Simulation summary

Within GFN1-xTB (tight binding), beta-Sn (I41/amd) (+0.8% biaxial strain in the (100) plane) (remark: doubtful) is found to have an energy relative to the unstrained cell of -112.5 meV/atom and a mean in-plane stress, positive in tension of -8.511 GPa.

ordered Sc0.5In0.5N (R3m) (+1.5% [0001] uniaxial strain, lateral dimensions fixed) was studied in vdW-DF-cx, where its energy relative to the unstrained cell equals 2.296 meV/atom and its uniaxial stress, positive in tension equals 3.245 GPa.

Within DFT-r2SCAN, TaGaO4 (Cmmm) (+3% [010] uniaxial strain, lateral dimensions fixed) is found to have an energy relative to the unstrained cell of 7.886 meV/atom and a uniaxial stress, positive in tension of 7.436 GPa.

Within r²SCAN+rVV10, 2H-WTe2 (P63/mmc) (+2.4% biaxial strain in the (0001) plane) is found to have an energy relative to the unstrained cell of 14.24 meV/atom and a mean in-plane stress, positive in tension of 3.583 GPa.

Within PET-MAD-S 1.6 (machine-learned potential), brownmillerite In2Sr2O5 (Ima2) (+1.6% [100] uniaxial strain, lateral dimensions fixed) is found to have an energy relative to the unstrained cell of 1.916 meV/atom and a uniaxial stress, positive in tension of 2.437 GPa.

Within DFT-PBEsol, SnPbSSe (P2/m) (uniaxial strain ∥ [100]: -1.5%) is found to have an energy relative to the unstrained cell of 1.093 meV/atom and a uniaxial stress, positive in tension of -0.888 GPa.

Within CAM-B3LYP, GaSnCsF6 (P1) (-3.6% [001] uniaxial strain, lateral dimensions fixed) is found to have an energy relative to the unstrained cell of 1.546 meV/atom and a uniaxial stress, positive in tension of -0.728 GPa.

Within Stillinger-Weber (force field), ZnS (P3m1) ((10-10)-plane biaxial strain: -1.5%) is found to have an energy relative to the unstrained cell of 3.048 meV/atom and a mean in-plane stress, positive in tension of -1.784 GPa.